When Sr3Co2NbO9 (C2) is calculated with r2SCAN+U, the net moment is 0.00 μB per atom.
When C26H30Cu2N4O10 (P-1) is calculated with r2SCAN+rVV10, the net moment is 0.00 μB per atom.
We ran r2SCAN+U on KVO2Cl (P2_1/m) and found that its net moment is 0.20 μB per atom.
When K3PuSe4 (P2/c) is calculated with r2SCAN+rVV10, the net moment is 0.00 μB per atom.
We ran r2SCAN+U+rVV10 on Tl3Co2Br8 (P-1) and found that its net moment is 0.39 μB per atom.
We ran DFT (r2SCAN) on Sr3Ce2PuN6 (C2/m) and found that its net moment is 0.33 μB per atom.
When AgCr3O8 (C2/m) is calculated with r2SCAN+U, the net moment is 0.00 μB per atom.
We ran DFT (r2SCAN) on Ti5V5Si6 (Amm2) and found that its net moment is 0.00 μB per atom.
We ran DFT (r2SCAN) on FeNi3Al4 (P4/mmm) and found that its net moment is 0.00 μB per atom.
We ran r2SCAN+U on MnTa2O6 (P2/c) and found that its net moment is 0.00 μB per atom.
We ran r2SCAN+U on LiMn2(PO4)3 (P-1) and found that its net moment is 0.00 μB per atom.
When K3YNp2Te6 (C2/m) is calculated with r2SCAN+rVV10, the net moment is 0.00 μB per atom.